Computed values

orthorhombic W3Sc4S (space group Cmmm); HISS; V/N: 19.1 Å³ per atom
triclinic C30H12S4 (space group P-1); r2SCAN+D3(BJ) (remark: doubtful); electron effective mass m*: 2.14 m_e
Sr2VNbO6 (space group C2/m), spins alternating (010) planes; HSE06 hybrid DFT (remark: doubtful); theoretical electronic band gap: 1.07 eV
orthorhombic Pb3CdSSe3 (space group Immm), Imm2 ordered phase, 42% dissimilar pairs; M06; E_onset (α = 10 μm⁻¹): 2.411 eV; reflectance at 589 nm: 38.08 %; index of refraction n for 589 nm light: 4.217; extinction coefficient κ (λ = 589 nm): 0.165; index of refraction n for 193 nm light: 0.817; extinction coefficient κ (λ = 193 nm): 2.036
rhombohedral CdS (space group R3m), pressure: 6 GPa; r2SCAN+SOC; electron effective mass m*: 0.17 m_e; vs measured: CdS (P63mc) at ambient pressure: electron mass = 0.2 m_e (0 K)
Fe3Si2 (space group R-3m), -2.25% biaxial strain in the (0001) plane; DFT (PBEsol); perpendicular strain ε⊥ along the (0001) normal: 1.463 %
tetragonal SeO2 (space group I4_1/amd); BEEF-vdW; relative total energy (P1 phase taken as zero): 444.7 meV atom⁻¹
tetragonal Ag2BeF4 (space group I-42m); PET-MAD-S 1.6 (machine-learned potential); formation energy from the elements: -2.15 eV per atom
orthorhombic Pd2B (space group Pnnm), +0.75% isotropic strain within the (001) plane; r2SCAN meta-GGA; density of states within about 0.2 eV of the Fermi energy: 0.265 states/eV per atom; energy difference ΔE with respect to the unstrained lattice: 1.104 meV atom⁻¹; average in-plane stress (tensile positive): 1.912 GPa
ZrTl6 (space group Fm-3m); HSE06 hybrid DFT; theoretical electronic band gap: 0.00 eV
trigonal Zn3Al3Si2TaO14 (space group P321); GW (G0W0 from HSE06); theoretical minimum direct band gap: 6.433 eV
trigonal ZnMgS2 (space group P3m1); r2SCAN meta-GGA; softest optical mode frequency at q = 0 (negative if unstable): 79.17 cm⁻¹